Calculated properties

Calculations on ZrWN2 [#166] (cell parameters taken from ZrTiN2) with PW91 yield a density of states within about 0.2 eV of the Fermi level of 0.448 states/eV per atom and a mean Fermi velocity of 6.403 10⁵ m/s. Calculations on TaNbN [#156] (+1% [0001] uniaxial strain) with PW91 yield a density of states within about 0.2 eV of the Fermi level of 0.391 states/eV per atom and a mean Fermi velocity of 6.296 10⁵ m/s. Calculations on InGaNAs [#160] (-1% [0001] uniaxial strain) with PW91 yield a density of states within about 0.2 eV of the Fermi level of 0.099 states/eV per atom. With PBE+U, we obtain for perovskite SrVO3 a density of states within about 0.2 eV of the Fermi level of 0.284 states/eV per atom and a spin polarisation near the Fermi level of 100 %.